Simulation summary

Q: What does DFT (r2SCAN) give for LaZnAl (space group Pnma)?
A: The density of states within about 0.4 eV of the Fermi level is 0.498 states/eV per atom.

Q: What does DFT (LDA) give for AgTeF6 (space group P-31c)?
A: The density of states within about 0.4 eV of the Fermi level is 0.191 states/eV per atom.

Q: What does DFT (PBEsol) give for Cu-site Ga (Ga(Cu)) in Al3Cu2 (space group P-3m1) (1 out of 12)?
A: The density of states within about 0.4 eV of the Fermi level is 0.300 states/eV per atom.

Q: What does DFT (PBEsol) give for NiCo3Zr4Si4 (space group Pm)?
A: The density of states within about 0.4 eV of the Fermi level is 0.705 states/eV per atom and the energy of mixing from ZrCoSi and ZrNiSi in the Pnma structure is 5.008 meV/atom.

Q: What does DFT (PBEsol) give for a neutral Ta vacancy defect (Va(Ta)) in C14 V2Ta (simulation box of 36 atoms)?
A: The density of states within about 0.4 eV of the Fermi level is 1.113 states/eV per atom.

Q: What does HSEsol give for Al3Cu2Pt3 (space group P4mm)?
A: The density of states within about 0.4 eV of the Fermi level is 0.277 states/eV per atom.

Q: What does DFT (r2SCAN) give for Ga2Pd2LaBa (space group P-3m1)?
A: The density of states within about 0.4 eV of the Fermi level is 0.792 states/eV per atom.

Q: What does DFT (r2SCAN) give for a neutral Mg vacancy defect (Vac(Mg)) (next to 2 Bi and 10 Mg) in BiMnMg14 (space group P-6m2) (simulation box of 32 atoms)?
A: The density of states within about 0.4 eV of the Fermi level is 0.431 states/eV per atom, the spin polarisation near the Fermi level is -9.84 %, the net spin moment of the cell is 7.889 μB and the largest spin moment on one atom is 4.381 μB.